Calculated properties

We ran SevenNet-l3i5+D3(BJ) (machine-learned potential) on Li6Sn2SiF18 in P3 and found that its energy of mixing from Li2SnF6 and Li2SiF6 in the P321 structure is 6.956 meV/atom.